DFT results

We ran r2SCAN+rVV10 on tetragonal (P42/nmc) HfO2 with In on 12.5% of the cation sites and Ta on 12.5% of the cation sites (stress-free, one quasi-random Hf24In4Ta4O64 cell) (remark: the tetragonal cell is distorted, and is tetragonal only on average) and found that its mean Born effective charge of In is 3.60 e, its mean Born effective charge of Hf is 5.26 e, its mean Born effective charge of Ta is 6.06 e and its mean Born effective charge of O is -2.57 e.

We ran r2SCAN+rVV10 on polar orthorhombic (Pca21) HfO2 with In on 6.25% of the cation sites and compensating vacancies on 1.56% of the O sites ((001) thin film under -2% biaxial strain, one quasirandom Hf30In2O63 supercell) and found that its mean Born effective charge of In is 3.60 e, its mean Born effective charge of Hf is 5.18 e and its mean Born effective charge of O is -2.58 e.